Task: estimate the r²SCAN result for W at the Σ9 (114)[1-10] symmetric tilt grain boundary in bcc Mo (one solute atom per 0.84 nm²) (remark: this method missed its lab check).
Answer: segregation energy at the most stable site, relative to a substitutional site in bulk Mo (negative = favorable segregation) 0.01 eV

Task: estimate the r²SCAN result for interfacial Cl at coincident Mo(110)/Ti(0001) (energetically preferred interstitial position, 1.05 nm² per solute atom, surface-cell ratio 15:14, rotation angle 0.4°, 1.4% and -0.6% strain applied to Ti) (remark: not checked against measurements; an idealized interface, with no sites tried inside the Ti; the partner has distorted; an atom of the other material was displaced).
Answer: segregation energy relative to a substitutional site in bulk Mo (negative = favorable segregation) -4.40 eV

Task: estimate the r²SCAN result for Nb at the Mo(110)/TiN(111) coincidence interface with Ti-terminated TiN (1 solute per 0.98 nm², 14:13 surface unit cell match, twist angle 0.8°, TiN strain 0.2% and -2.7%) (remark: not checked against measurements; an idealized interface, with no sites tried inside the TiN).
Answer: segregation energy at the most stable site, relative to a substitutional site in bulk Mo (negative = favorable segregation) 0.07 eV